DFT results

Within r2SCAN-D4//ωB97X-D3(BJ), gaseous Re(OH)3 (name: trihydroxorhenium) (remark: not checked against measurements) is found to have a vertical ionization energy of 7.59 eV, a vertical electron affinity of 0.28 eV, an adiabatic electron affinity of 0.44 eV and an anion vertical detachment energy of 1.45 eV.